HSE06 on r2SCAN+rVV10 geometries gives polar orthorhombic (Pca21) ZrO2 with Sc on 6.25% of the cation sites and compensating vacancies on 1.56% of the O sites (clamped to the polar phase's (001) plane at +2% biaxial strain, in its own lowest orientation, one quasi-random Zr30Sc2O63 cell) (remark: not checked against measurements) a highest occupied electronic level measured from that of the polar Pca2_1 film, with energies lined up at the anions of -0.01 eV and an anion-aligned conduction band edge, with the polar Pca21 film's conduction band edge as zero of 0.04 eV. r2SCAN+rVV10 predicts that tetrakis(ethylmethylamido)hafnium adsorbed on a full inhibitor layer of bis(dimethylamino)dimethylsilane (bound by SiMe2(NMe2)2 → SiC4H12N* + C2H6N*; 1.3 per nm²), less one molecule per cell, on clean (110) surface of tungsten (simulation cell cross-section 1.48 nm²) (remark: not checked against measurements) has a molecular adsorption energy (negative if bound) of -2.28 eV. rev-vdW-DF2 on r2SCAN+rVV10 geometries predicts that one Ar atom in threefold-coordinated (sp²) amorphous BN (site of lowest insertion energy in one supercell, nearest atom of the unperturbed glass 3.15 Å from its center, tightest contact Ar–B 3.16 Å) (remark: not checked against measurements; the glass is a bond-switching model) has an E_sol (vs. free gas, < 0 if bound) of -0.24 eV. r2SCAN+rVV10 gives Y-substituted wurtzite GaN (16.7% cation-site substitution) ((0001) film under +2% biaxial strain, one quasirandom Ga40Y8N48 supercell, lowest of the unconstrained polarization-reversal paths found, 48 f.u. reversed) (remark: not checked against measurements) a barrier height for polarization switching of 80.9 meV per formula unit. r²SCAN gives wurtzite GaN with 4.17% Ca and 4.17% Ti on the cation sublattice (σ = 0, single SQS configuration, Ga44Ca2Ti2N48) (remark: not checked against measurements) an open-circuit LA velocity along c, v_L^D of 7.83 km/s. r2SCAN+rVV10 predicts that wurtzite-type AlN containing Hf at 6.25% of cation sites and charge-balancing cation vacancies at 2.08% of cation sites ((0001) layer biaxially strained by +1%, one Al44Hf3N48 quasirandom cell, no configurational averaging) has a mean Born effective charge of Al, ⊥ c of 2.56 e, a mean Z*_∥(Al), parallel to c of 2.72 e, a mean Born effective charge of Hf, ⊥ c of 3.46 e, a mean Z*_∥(Hf), parallel to c of 4.05 e, a mean Born effective charge of N, ⊥ c of -2.57 e and a mean Z*_∥(N), parallel to c of -2.75 e. r2SCAN + a Boltzmann size-effect model predicts that CuS2 (copper disulphide) (space group Pnnm) (single-crystalline, specularity parameter p = 0, average over crystal orientations) (remark: not checked against measurements; its bulk resistivity comes from a calculation that missed its lab check) has a resistivity at 295 K for a film thickness of 5 nm of 35.1 μΩ cm, a resistivity at 295 K for a film thickness of 10 nm of 28.6 μΩ cm, a resistivity at 295 K for a film thickness of 20 nm of 25.3 μΩ cm and a resistivity at 295 K for a film thickness of 50 nm of 23.5 μΩ cm. HSE06 predicts that an O vacancy near the interface of amorphous ZrO2 on amorphous SiO2 (0.3 Å into the amorphous ZrO2 from interface 1, at a site bonded to 1 Si + 1 Zr) (remark: one site in one model; a lower structure may be missing; this method missed its lab check) has an E(+2/0) − E_V, with E_V of amorphous ZrO2 of 3.30 eV, a separation between the amorphous ZrO2 conduction-band edge and the +2/0 trap level, E_C − E_t of 1.76 eV, an E(+2/0) − E_V, with E_V of amorphous SiO2 of 4.07 eV and a separation between the amorphous SiO2 conduction-band edge and the +2/0 trap level, E_C − E_t of 3.40 eV. transition-state theory on r2SCAN+rVV10 gives the reaction C4H10O3P* + H* → BuPO3H2 at a full inhibitor layer of butylphosphonic acid (bound by BuPO3H2 + OH* → PC4H10O3* + H2O; 3.4 per nm²) on a-SiO2 with an OH site density of 4.1 sites/nm² (simulation cell cross-section 1.45 nm²) (remark: this method missed its lab check on layers' densities and losses; one patch of a glass that a learned potential made; other bonds change too; the slab has a lower form) a decadic logarithm of the reverse reaction rate constant, k in s⁻¹, at 250 °C of 0.8, an E_a for desorption of the gaseous product (Arrhenius, 250 °C) of 2.73 eV, a log10(A_des / s⁻¹) for the gaseous product at 250 °C of 20.4 and a lg(k_des/s⁻¹) for gaseous product desorption, T = 250 °C of -5.8. r²SCAN gives a Zn atom (bonded to 4 O; 2.46 Å from the defect) at an O vacancy holding one H (charge +1; as H on metal; the missing O was bonded to 1 In and 3 Zn; nearest metals Zn at 1.7 Å, In at 2.2 Å, Zn at 2.4 Å, Zn at 2.5 Å and In at 3.3 Å) in amorphous ternary oxide containing indium and zinc in a mole ratio of 1 to 1 (remark: not checked against measurements; a learned potential made the glass; without the cell's charged background, about 0.2 eV higher per unit of positive charge; with the core hole its sign may differ) a Zn 1s XPS binding energy shift (initial-state approximation) referenced to the mean of all Zn sites in the defect-free film of 0.22 eV and a change in the atom's initial-state Zn 1s binding energy on introducing the defect of 0.47 eV. ωB97M-V/C-PCM//B3LYP-D4 predicts that the Ge-O hydrolysis step in acidic wet etching of GeO2 (modeled by the GeCl3-OGeH3 cluster) with aqueous H3O⁺ (extra explicit waters: 3, etchant: 1 M, mechanism: associative) (remark: this method missed its lab check; in ωB97M-V/SMD it lies below a neighboring minimum, so is no barrier from that side) has a Gibbs free energy change from the isolated reactants to the second transition state (hydrogen transfer) at 25 °C of 72.5 kJ mol⁻¹ and a ΔG(TS3, H transfer) vs. separated reactants at 25 °C of 72.8 kJ mol⁻¹. r2SCAN+rVV10 gives the removal of one surface atom as TiBr4(g) on initially bare (110)-oriented rutile TiO2 after a surface uptake of 5.2 × 10¹⁴ HBr/cm² (1.15 nm^2 surface supercell) (remark: not checked against measurements; an upper bound; sensitive to the slab's thickness) a ΔE_removal at the most favorable site found, with any ligands drawn from the surface of 2.46 eV. HISS predicts that F interstitial defect in a low-density amorphous InGaZnO4 network (5.53 g cm⁻³) (site of a twofold-coordinated fluoride anion at charge -1, F–Zn and F–In distances of 1.98 and 2.09 Å respectively, Fermi energy at the conduction band edge, with respect to ½F2) (remark: a learned potential made the glass; not checked against measurements; one site in one model) has a formation energy at charge -1 of -4.44 eV. PBE0-D3(BJ)//ωB97X-D3(BJ) predicts that the gas-phase EI fragmentation ZrCl4 + e⁻ → [ZrCl3]⁺ + Cl + 2e⁻ (remark: not checked against measurements) has a thermochemical threshold E_th(0 K) of 12.68 eV. CCSD(T)//PBE0-D3(BJ) gives the gas-phase reaction CoCp(C4H6) → CoCp + butadiene (C4H6: butadiene) (remark: not checked against measurements; a large T1 diagnostic; the program warned about an electronic state) an enthalpy of bond dissociation at 298 K of 321.5 kJ mol⁻¹. optB88-vdW//rev-vdW-DF2 predicts that CF3 on O/Rh(111) at an O precoverage of 6.0 atoms/nm² (cell cross-section 1.01 nm^2) (remark: the same calculation in rev-vdW-DF2 missed its lab check on clean surfaces) has a ΔE_form with HF, CH4 and H2 gases as the energy reference of 2.09 eV and a coverage-induced change in adsorption energy from the clean surface (positive if weaker) of 0.13 eV. HSE06 predicts that interstitial Cu in monoclinic HfO2 (space group P21/c) (net spin 0 μB at charge +3 and 1 μB at charge +2) (remark: such energies were too low in their lab check) has an E_em^vert (e⁻ capture, initial q = +3) of 4.02 eV. transition-state theory on rev-vdW-DF2//r2SCAN+rVV10 gives the reaction [CH3S]* + Ru(EtCp)2 → EtCp* + [CH3S]Ru(EtCp) (Ru(EtCp)2 = bis(ethylcyclopentadienyl)ruthenium) at a full inhibitor layer of methanethiol (bound by MeSH → CH3S* + ½ H2; 6.1 per nm²), less one molecule per cell, on bare Cu(111) (1.48 nm² cell, gas at 10 Pa) (remark: not checked against measurements; a lower path may exist; from a constrained structure, not a true saddle; the products lie above the transition state; with estimated vibrations) a log10(r_net / s⁻¹) per site at 150 °C, competing reactions neglected of -28.9, a log10(r_net / s⁻¹) per site at 250 °C, competing reactions neglected of -22.8 and a log10(r_net / s⁻¹) per site at 350 °C, competing reactions neglected of -18.7. HSE06 (relaxed in HSE06) + transition-state theory with r2SCAN prefactors gives two H trapped at one O vacancy in amorphous Ga–Zn–O with an Ga:Zn cation ratio of 5:1 (mean across sites) (remark: a learned potential made the glass; not checked against measurements) a log10 of the lowest-barrier hop rate per second, two H on metals → one H on metal + hydroxyl, charge 0, 100 °C of -5.4, a log10 of the lowest-barrier hop rate per second, two H on metals → one H on metal + hydroxyl, charge 0, 250 °C of -0.1 and a log10 of the lowest-barrier hop rate per second, two H on metals → one H on metal + hydroxyl, charge 0, 400 °C of 2.9. r2SCAN+rVV10 predicts that a C atom (in C4F5; bonded to F and C, and to O of the surface) of reacted hexafluorobutadiene (split into F (on Ir) and C4F5 (on Ir and O)) on 0.25 ML O(fcc)/Ir(111)-(2×2) (θ = 0.98 nm⁻²) (remark: other products may be lower) has an interatomic distance between bonded C and F atoms of 1.30 angstrom, an internuclear distance of the carbon-carbon bond of 1.52 angstrom, a C–O(surf) bond length of 1.22 angstrom and a height relative to the topmost heavy atom of the surface before adsorption of 1.4 angstrom. transition-state theory on rev-vdW-DF2//r2SCAN+rVV10 predicts that the reaction NH2* + Hacac → acac* + NH3 (Hacac = acetylacetone (enol)) on AlN(0001), with NH2 on three in four of the top Al atoms and NH3 on the rest (1.00 nm² cell, gas at 10 Pa) (remark: this method missed its lab check on sticking probabilities; an upper limit; from a constrained structure, not a true saddle; the polar slab has an unscreened field; with estimated vibrations) has a log10 of the forward rate constant from the adsorbed state (s⁻¹) at 250 °C of -24.8. PBE0-D3(BJ)//ωB97X-D3(BJ) gives the gas-phase dissociative ionization e⁻ + MoO2Cl2(py) → MoO2Cl2 + pyridine⁺ + 2 e⁻ (py: pyridine) (remark: not checked against measurements) a thermochemical threshold E_th(0 K) of 9.73 eV. r2SCAN-D4//ωB97X-D3(BJ) predicts that the gas-phase dissociative electron attachment e⁻ + Si(SH)4 → Si(SH)3 + SH⁻ (remark: not checked against measurements) has a thermochemical threshold E_th(0 K) of 1.29 eV. harmonic transition-state theory on rev-vdW-DF2 predicts that CH2NH2(ads) → CH2(ads) + NH2(ads) on Co(0001) (remark: this method missed its lab check on barriers) has a 200 °C forward rate constant, log10(k/s⁻¹) of 4.1, a 300 °C forward rate constant, log10(k/s⁻¹) of 5.7, a 400 °C forward rate constant, log10(k/s⁻¹) of 6.8 and a log10 of the reverse rate constant in s⁻¹ at 300 °C, per site at unit coverages of 3.2.